Simulation summary

Calculations on DMATMS adsorbed on the bare Ir(111) surface (molecular adsorption, coverage 0.98 nm⁻²) with r2SCAN+rVV10 yield a min. d(N–Ir), adsorbate N to surface Ir of 2.31 Å, a largest-magnitude change in Si-N bond length on adsorption (signed) of 0.111 Å, a largest-magnitude change in C-N bond length on adsorption (signed) of 0.036 Å and a largest-magnitude change in Si-C bond length on adsorption (signed) of -0.022 Å.